Computed values

Compound & Case & Theory & Electron work function [eV] \\
\hline
ScZr2Zn6 & (10-10) film, about 13 Å thick ({11-20} on the underlying hexagonal axes), with Mg for the outermost Zn & DFT (LDA) & 3.51 \\